N dangling bond (two Si back-bonds) carrying added H in the interface region of Si₃N₄ on polar GaN, depth 2.5 Å in a-Si₃N₄ from interface 2 with the N face (0001̄) of GaN | HSE06 (remark: one site in one model; shallow levels aren't counted; a lower structure may be missing; a form with H as a separate proton is probably lower) | stable charge state across the GaN band gap 0.00 e
Si replacing Ga near the interface between an Al₂O₃ overlayer and GaN(0001), 0.9 Å deep in GaN, interface 1, Ga-face (0001) GaN/Al₂O₃ | TASK (remark: one site in one model; shallow levels aren't counted) | stable charge state across the GaN band gap 1 e